formula, space group, functional, result
Al3 Ca2 Pt1, No. 194, r2SCAN meta-GGA, "near-Fermi-level density of states (DOS, window half-width ≈ 0.4 eV) 0.329 states/eV per atom"
Cr1 Pd1 Pt2, No. 123, DFT-LDA, volume 13.9 A^3/atom